am-InGaZnO4, O atom (of a hydroxyl; neighbours Zn at 2.08 Å (which has 4 O), Ga at 2.13 Å (5 O), In at 2.18 Å (5 O); H at 0.974 Å; 0.97 Å from the defect) at interstitial H (charge +1; as a hydroxyl; nearest metals Zn at 2.5 Å, Ga at 2.5 Å, In at 2.6 Å, In at 3.4 Å and In at 3.4 Å), 1 eV broadening, energy scale calibrated to ZnO's measured peak by r²SCAN with half a core hole (remark: not checked against measurements; a learned potential made the glass) -> O K-edge absorption intensity at the top of peak 1 of 3 (as a cross section) 1.09 Mb, maximum cross-section σ_max of O K-edge absorption peak 2 of 3 1.24 Mb, σ_peak (O K-edge XAS, peak 3 of 3) 1.13 Mb
amorphous In-Ga-Zn oxide (In:Ga:Zn = 2:1:2), O atom (neighbours Zn at 2.00 Å (which has 4 O), In at 2.05 Å (6 O), In at 2.09 Å (5 O)), defect-free, quenched sample 3, 1 eV broadening, energy scale calibrated to ZnO's measured peak by LAK with a full core hole on r²SCAN geometries (remark: not checked against measurements; a learned potential made the glass) -> O K-edge absorption intensity at the top of peak 1 of 4 (as a cross section) 0.64 Mb, maximum cross-section σ_max of O K-edge absorption peak 2 of 4 0.72 Mb, σ_peak (O K-edge XAS, peak 3 of 4) 0.75 Mb, O K-edge XAS peak cross-section (peak 4 of 4) 0.40 Mb
amorphous InGaZnO_x (In/Ga/Zn molar ratio 2/1/1), O atom (neighbours In at 2.15 Å (which has 5 O), In at 2.17 Å (6 O), In at 2.18 Å (6 O), In at 2.45 Å (6 O)), defect-free, quenched sample 4, 1 eV broadening, energy scale calibrated to ZnO's measured peak by LAK with a full core hole on r²SCAN geometries (remark: not checked against measurements; a learned potential made the glass) -> O K-edge absorption intensity at the top of peak 1 of 3 (as a cross section) 1.02 Mb, maximum cross-section σ_max of O K-edge absorption peak 2 of 3 0.81 Mb, σ_peak (O K-edge XAS, peak 3 of 3) 0.41 Mb
amorphous InGaZnO_x (In/Ga/Zn molar ratio 4/2/3), O atom (neighbours Ga at 1.82 Å (which has 4 O), In at 2.06 Å (5 O), In at 2.15 Å (5 O)), defect-free, quenched sample 4, 1 eV broadening, energy scale calibrated to ZnO's measured peak by r²SCAN with half a core hole (remark: not checked against measurements; a learned potential made the glass) -> O K-edge absorption intensity at the top of peak 1 of 3 (as a cross section) 0.90 Mb, maximum cross-section σ_max of O K-edge absorption peak 2 of 3 0.85 Mb, σ_peak (O K-edge XAS, peak 3 of 3) 0.70 Mb
amorphous In-Ga-Zn oxide (In:Ga:Zn = 3:1:1), O atom (neighbours In at 2.09 Å (which has 5 O), In at 2.12 Å (5 O), In at 2.12 Å (5 O); 2.35 Å from the defect) at an O vacancy (charge 0; the missing O was bonded to 3 In and 1 Ga; nearest metals In at 1.7 Å, Ga at 1.7 Å, In at 2.6 Å, In at 2.8 Å and In at 3.5 Å), 1 eV broadening, energy scale calibrated to ZnO's measured peak by r²SCAN with half a core hole (remark: not checked against measurements; a learned potential made the glass) -> O K-edge absorption intensity at the top of peak 1 of 4 (as a cross section) 1.18 Mb, maximum cross-section σ_max of O K-edge absorption peak 2 of 4 0.68 Mb, σ_peak (O K-edge XAS, peak 3 of 4) 0.65 Mb, O K-edge XAS peak cross-section (peak 4 of 4) 0.64 Mb
amorphous In-Ga-Zn oxide (In:Ga:Zn = 5:1:6), O atom (neighbours Zn at 2.00 Å (which has 4 O), Zn at 2.19 Å (5 O), In at 2.19 Å (6 O), In at 2.21 Å (6 O)), defect-free, quenched sample 3, 1 eV broadening, energy scale calibrated to ZnO's measured peak by r²SCAN with half a core hole (remark: not checked against measurements; a learned potential made the glass) -> O K-edge absorption intensity at the top of peak 1 of 2 (as a cross section) 0.79 Mb, maximum cross-section σ_max of O K-edge absorption peak 2 of 2 1.43 Mb
amorphous InGaZnO_x (In/Ga/Zn molar ratio 3/1/2), O atom (neighbours In at 2.10 Å (which has 5 O), In at 2.19 Å (5 O), In at 2.20 Å (6 O), In at 2.22 Å (6 O)), defect-free, quenched sample 1, 1 eV broadening, energy scale calibrated to ZnO's measured peak by r²SCAN with a full core hole (remark: not checked against measurements; a learned potential made the glass) -> O K-edge absorption intensity at the top of peak 1 of 3 (as a cross section) 1.16 Mb, maximum cross-section σ_max of O K-edge absorption peak 2 of 3 0.77 Mb, σ_peak (O K-edge XAS, peak 3 of 3) 0.33 Mb
am-Ga2O3, O atom (neighbours Ga at 1.83 Å (which has 4 O), Ga at 1.93 Å (4 O), Ga at 2.02 Å (5 O); 2.38 Å from the defect) at an O vacancy (charge 0; the missing O was bonded to 4 Ga; nearest metals Ga at 1.4 Å, Ga at 2.0 Å, Ga at 2.1 Å, Ga at 2.2 Å and Ga at 3.4 Å), 1 eV broadening, energy scale calibrated to ZnO's measured peak by LAK with a full core hole on r²SCAN geometries (remark: not checked against measurements; a learned potential made the glass) -> O K-edge absorption intensity at the top of peak 1 of 2 (as a cross section) 1.20 Mb, maximum cross-section σ_max of O K-edge absorption peak 2 of 2 0.73 Mb
non-crystalline In-Zn oxide of metal composition In:Zn = 1:1, O atom (of a hydroxyl; neighbours Zn at 1.97 Å (which has 4 O), Zn at 2.06 Å (4 O), Zn at 2.46 Å (5 O); H at 1.024 Å; 1.02 Å from the defect) at interstitial H (charge +1; as a hydroxyl; nearest metals Zn at 2.2 Å, Zn at 2.3 Å, In at 2.4 Å, Zn at 2.8 Å and In at 2.9 Å), 1 eV broadening, energy scale calibrated to ZnO's measured peak by r²SCAN with a full core hole (remark: not checked against measurements; a learned potential made the glass) -> O K-edge absorption intensity at the top of peak 1 of 4 (as a cross section) 0.82 Mb, maximum cross-section σ_max of O K-edge absorption peak 2 of 4 0.86 Mb, σ_peak (O K-edge XAS, peak 3 of 4) 1.54 Mb, O K-edge XAS peak cross-section (peak 4 of 4) 0.36 Mb
amorphous InGaZnO_x (In/Ga/Zn molar ratio 4/1/1), O atom (neighbours Ga at 1.83 Å (which has 5 O), Zn at 1.94 Å (5 O), Zn at 2.10 Å (5 O), In at 2.17 Å (6 O)), defect-free, quenched sample 2, 1 eV broadening, energy scale calibrated to ZnO's measured peak by LAK with a full core hole on r²SCAN geometries (remark: not checked against measurements; a learned potential made the glass) -> O K-edge absorption intensity at the top of peak 1 of 3 (as a cross section) 0.84 Mb, maximum cross-section σ_max of O K-edge absorption peak 2 of 3 0.78 Mb, σ_peak (O K-edge XAS, peak 3 of 3) 0.86 Mb
am-In2O3, O atom (neighbours In at 2.10 Å (which has 5 O), In at 2.21 Å (6 O), In at 2.21 Å (6 O); 2.48 Å from the defect) at an O vacancy (charge +2; the missing O was bonded to 3 In; nearest metals In at 2.5 Å, In at 2.7 Å, In at 2.8 Å, In at 2.9 Å and In at 3.6 Å), 1 eV broadening, energy scale calibrated to ZnO's measured peak by r²SCAN with a full core hole (remark: not checked against measurements; a learned potential made the glass) -> O K-edge absorption intensity at the top of peak 1 of 3 (as a cross section) 0.92 Mb, maximum cross-section σ_max of O K-edge absorption peak 2 of 3 0.78 Mb, σ_peak (O K-edge XAS, peak 3 of 3) 0.41 Mb
non-crystalline In-Ga oxide of metal composition In:Ga = 1:1, O atom (neighbours Ga at 1.85 Å (which has 5 O), In at 2.02 Å (6 O), In at 2.22 Å (6 O)), defect-free, quenched sample 2, 1 eV broadening, energy scale calibrated to ZnO's measured peak by LAK with a full core hole on r²SCAN geometries (remark: not checked against measurements; a learned potential made the glass) -> O K-edge absorption intensity at the top of peak 1 of 5 (as a cross section) 0.68 Mb, maximum cross-section σ_max of O K-edge absorption peak 2 of 5 0.91 Mb, σ_peak (O K-edge XAS, peak 3 of 5) 0.57 Mb, O K-edge XAS peak cross-section (peak 4 of 5) 0.77 Mb, O K-edge XAS peak cross-section (peak 5 of 5) 0.39 Mb